At the r2SCAN+rVV10 level, Ba6IrO [P-31m] shows a bulk modulus of 13 GPa.
At the r²SCAN level, Tl2ReF6 [P-3m1] shows a bulk modulus of 34 GPa.
At the r2SCAN+rVV10 level, La2 O18 Te6 W1 [P3c1, #158] shows a bulk modulus of 59 GPa.
At the r²SCAN level, Al11 Ba1 [I4₁/amd, #141] shows a bulk modulus of 70 GPa.